Calculated properties

ωB97M-V//ωB97X-D3(BJ) predicts that gaseous Sn(Me-amd)2 (name: bis(N,N'-dimethylacetamidinato)tin) (remark: the ion is at best metastable) has a Sn(5p) character of the attached electron's orbital in the anion's rearranged structure of 88 %, a N(2p) character of the attached electron's orbital in the anion's rearranged structure of 6 % and a √⟨r²⟩ for the orbital holding the added electron in the rearranged anion of 2.2 Å.